First-principles data

compound & symmetry & case & functional & result & observed \\
\hline
YSc2GaN4 & Cmmm & -0.8% isotropic strain within the (001) plane & PBEsol on HSE06 bands + SOC & 300 K electron mobility averaged over x, y and z 462.3 cm² V⁻¹ s⁻¹; average in-plane electron mobility at 300 K (strain plane) 393.5 cm² V⁻¹ s⁻¹; cross-plane electron mobility (normal to the strained plane, 300 K) 599.8 cm² V⁻¹ s⁻¹; hole mobility μh at 300 K (averaged over directions) 218.8 cm² V⁻¹ s⁻¹; mean μp within the strained plane at T = 300 K 253.5 cm² V⁻¹ s⁻¹; out-of-plane hole mobility at 300 K (normal to the strain plane) 149.3 cm² V⁻¹ s⁻¹ & - \\
Sc2GaN3 & P-3m1 & -1% isotropic strain within the (0001) plane & PBEsol on HSE06 bands + SOC & 300 K electron mobility averaged over x, y and z 403.1 cm² V⁻¹ s⁻¹; average in-plane electron mobility at 300 K (strain plane) 413.9 cm² V⁻¹ s⁻¹; cross-plane electron mobility (normal to the strained plane, 300 K) 381.5 cm² V⁻¹ s⁻¹; hole mobility μh at 300 K (averaged over directions) 190.5 cm² V⁻¹ s⁻¹; mean μp within the strained plane at T = 300 K 94.89 cm² V⁻¹ s⁻¹; out-of-plane hole mobility at 300 K (normal to the strain plane) 381.8 cm² V⁻¹ s⁻¹ & - \\
Mg2SeTe & P3m1 & - & PBEsol on HSE06 bands + SOC & 300 K electron mobility averaged over x, y and z 291.0 cm² V⁻¹ s⁻¹; electron mobility (⊥ c, 300 K) 289.7 cm² V⁻¹ s⁻¹; c-axis component of the electron mobility tensor at 300 K 293.4 cm² V⁻¹ s⁻¹; average in-plane electron mobility at 300 K (strain plane) 289.7 cm² V⁻¹ s⁻¹; cross-plane electron mobility (normal to the strained plane, 300 K) 293.4 cm² V⁻¹ s⁻¹; hole mobility μh at 300 K (averaged over directions) 34.47 cm² V⁻¹ s⁻¹ & - \\
CdTe & - & +1% axial strain in the [111] direction & PBEsol on HSE06 bands + SOC & 300 K electron mobility averaged over x, y and z 1199 cm² V⁻¹ s⁻¹; electron mobility along the stress direction at 300 K 1202 cm² V⁻¹ s⁻¹; average μe perpendicular to the stress direction at T = 300 K 1197 cm² V⁻¹ s⁻¹; hole mobility μh at 300 K (averaged over directions) 99.12 cm² V⁻¹ s⁻¹; μp (∥ stress, 300 K) 66.63 cm² V⁻¹ s⁻¹; mean transverse hole mobility μh (⊥ loading axis, T = 300 K) 115.4 cm² V⁻¹ s⁻¹ & CdTe (F-43m): hole mobility 100 cm²/(V s) (300 K, undoped); unstrained CdTe (F-43m): electron mobility 1000 cm²/(V s) (298 K) \\
wurtzite ZnS & P63mc & -3% axial strain in the [1-100] direction & PBEsol on HSE06 bands + SOC & 300 K electron mobility averaged over x, y and z 447.8 cm² V⁻¹ s⁻¹; electron mobility along the stress direction at 300 K 419.4 cm² V⁻¹ s⁻¹; average μe perpendicular to the stress direction at T = 300 K 462.0 cm² V⁻¹ s⁻¹; hole mobility μh at 300 K (averaged over directions) 61.96 cm² V⁻¹ s⁻¹; μp (∥ stress, 300 K) 117.4 cm² V⁻¹ s⁻¹; mean transverse hole mobility μh (⊥ loading axis, T = 300 K) 34.23 cm² V⁻¹ s⁻¹ & unstrained ZnS (cubic, F-43m): hole mobility 0.001 m²/(V s), or 10 cm²/(V s) (298 K); unstrained ZnS (phase not stated): electron mobility 180 cm²/(V s) (298 K) \\
InGaAl2N4 & P-42m & +1% biaxial strain in the (001) plane & PBEsol on HSE06 bands + SOC & 300 K electron mobility averaged over x, y and z 1082 cm² V⁻¹ s⁻¹; average in-plane electron mobility at 300 K (strain plane) 1125 cm² V⁻¹ s⁻¹; cross-plane electron mobility (normal to the strained plane, 300 K) 995.2 cm² V⁻¹ s⁻¹; hole mobility μh at 300 K (averaged over directions) 43.98 cm² V⁻¹ s⁻¹; mean μp within the strained plane at T = 300 K 44.82 cm² V⁻¹ s⁻¹; out-of-plane hole mobility at 300 K (normal to the strain plane) 42.30 cm² V⁻¹ s⁻¹ & - \\
TaRuAs & F-43m & - & PBEsol on HSE06 bands + SOC & 300 K electron mobility averaged over x, y and z 501.4 cm² V⁻¹ s⁻¹; hole mobility μh at 300 K (averaged over directions) 153.0 cm² V⁻¹ s⁻¹ & - \\
NaSbTe2 & R3m & - & PBEsol on HSE06 bands + SOC & 300 K electron mobility averaged over x, y and z 274.9 cm² V⁻¹ s⁻¹; electron mobility (⊥ c, 300 K) 371.1 cm² V⁻¹ s⁻¹; c-axis component of the electron mobility tensor at 300 K 82.49 cm² V⁻¹ s⁻¹; hole mobility μh at 300 K (averaged over directions) 31.98 cm² V⁻¹ s⁻¹; in-plane (ab) hole mobility at 300 K 35.45 cm² V⁻¹ s⁻¹; hole mobility along the c axis at 300 K 25.05 cm² V⁻¹ s⁻¹ & - \\